First-principles data

With r²SCAN, we obtain for Sc3ZnAl2 (P4/mmm) a length of lattice vector a of 3.313 Å, a c-axis lattice parameter of 10.38 Å, a ρ_calc of 3.708 g/cm3 and an average nearest-neighbor distance ⟨dNN⟩ of 2.899 Å.